{"formula": "wurtzite MgO", "sg": "P6_3mc", "xc": "PBEsol", "energy relative to the rocksalt structure [meV/atom]": 118.5}